Simulation summary

Q: What does PBEsol+D3(BJ) give for H2KO3PS [Cm]?
A: The theoretical band gap E_g is 4.53 eV.

Task: estimate the HSE03 result for Bi2O2Te [I4/mmm] (ε_[001] = +3%, uniaxial).
Answer: theoretical band gap E_g 0.00 eV

Task: estimate the DFT-r2SCAN result for AgCuMgY [F-43m].
Answer: theoretical band gap E_g 0.00 eV

Q: What does AK13 give for Cs3Hg2Rb3Te3Zn [Imm2]?
A: The theoretical band gap E_g is 2.87 eV.

Task: estimate the SCAN0 result for zinc-blende GaSb [F-43m].
Answer: theoretical band gap E_g 1.41 eV
In the lab, it shows a band gap of 0.67 eV (zincblende, 300 K).

Task: estimate the PBEsol+DMFT result for CrW3 [Pm-3n].
Answer: theoretical band gap E_g 0.00 eV

Task: estimate the DFT-HSE06 result for AgAuRb2S2 [P-6m2].
Answer: theoretical band gap E_g 0.25 eV

Q: What does DFT-HSE06 give for La2In3GaAl4 [Amm2]?
A: The theoretical band gap E_g is 0.00 eV.